Computed values

Crystal & Case & Method & Average distance between the defect Al and its 4 neighbouring Si atoms in a supercell of 64 lattice sites sampled at a single k-point [Å] \\
\hline
diamond cubic Si & point defect Al$_\text{i}$, charge +1, Td symmetry & HSE06 at r2SCAN's lattice & 2.479 \\